DFT results

Compound & System & Functional & Remark & Proportion of the CBM wavefunction residing on Mo [%] & Spin splitting at the bottom of the conduction band (E$_{minority}$ − E$_{majority}$) [eV] \\
\hline
Mo-doped α-Ga$_2$O$_3$ (R-3c) with 3.12% of the Ga sites substituted (1.3×10²¹ cm⁻³) & periodic array of neutral dopants, at the undoped r2SCAN lattice, no spin-orbit coupling & r2SCAN & not checked against measurements & 0.5 & 0.024 \\